Calculated properties

Within r²SCAN, Pb3V2O8 [P21/c] is found to have a depth of the electron polaron state below the conduction band minimum of 1.63 eV and an electron self-trapping energy of 0.63 eV.